YB6 in Pm-3m, No. 221; revPBE; volume 10 Å³/atom
RuGa2 in Fddd, No. 70; SCAN; volume 14 Å³/atom